Nb_Si in β-Si₃N₄ (16.7% Nb-doped) was studied in r2SCAN-L (remark: doubtful: differences from other cells or methods may come from unequal k-meshes, smearings or other settings), where its maximum local spin moment equals 0.154 μ_B.
The (112̄0) face of LaFe (#166) (5.9-Å-thick slab) was studied in HSEsol (remark: doubtful: the result may owe much to the strain of another method's geometry), where its maximum local spin moment equals 2.488 μ_B.
The (100) face of Cs₂MoOF₅ (#107) (9.7-Å-thick slab) was studied in HSE06, where its maximum local spin moment equals 0.533 μ_B.
Sc₂ZnVO₆ (#1) was studied in r2SCAN, where its maximum local spin moment equals 0.800 μ_B.